Calculated properties

1. SrAgO₂ [P4/mmm, #123]: BEEF-vdW lowest optical phonon at the zone centre (negative if imaginary) 72.22 cm⁻¹